First-principles data

According to rev-vdW-DF2, Cs2AuCl6 (space group Cmmm) has a density of 3.86 g/cm³, an energy above competing phases of 49 meV/atom and a states at Fermi level of 0.06 per eV per atom.
According to PET-MAD, quasi-harmonic to first order (on a structure that the potential relaxed and DFT didn't), tetragonal LaZnPO (space group P4/nmm) has a mean linear thermal expansion at 300 K by a learned potential of 10.2 10⁻⁶/K, a mean linear thermal expansion from 300 to 1000 K by a learned potential of 10.9 10⁻⁶/K, a mean Grüneisen parameter at 300 K by a learned potential of 1.12, a thermal expansion along a at 300 K by a learned potential of 10.4 10⁻⁶/K, a thermal expansion along b at 300 K by a learned potential of 10.4 10⁻⁶/K and a thermal expansion along c at 300 K by a learned potential of 9.8 10⁻⁶/K.
At the r2SCAN+rVV10 level, trigonal lithium lanthanum iodide (LiLaI2) (space group P-3m1) shows a volume of 29.3 Å³ per atom.
At the Boltzmann equation in PET-MAD, on a structure that the potential relaxed and DFT didn't level, K4CdP2 (space group R-3m) (temperature: 300) shows a mean lattice thermal conductivity at 300 K by the Boltzmann equation in a learned potential of 1.19 W/(m K), a lattice thermal conductivity in its best direction at 300 K by the Boltzmann equation in a learned potential of 1.21 W/(m K), a lattice thermal conductivity in its worst direction at 300 K by the Boltzmann equation in a learned potential of 1.17 W/(m K), a ratio of the best direction's lattice thermal conductivity to the worst's at 300 K by the Boltzmann equation in a learned potential of 1.03, a mean lattice thermal conductivity with one isotope of each element at 300 K by the Boltzmann equation in a learned potential of 1.20 W/(m K) and a mean width of the phonons, as a share of their frequency, at 300 K by the Boltzmann equation in a learned potential of 4.7 %.